Computed values

HSE06+D3 gives Br4 H2 Lu1 Sc1 (space group #189) an atomic volume of 21 Å^3/atom.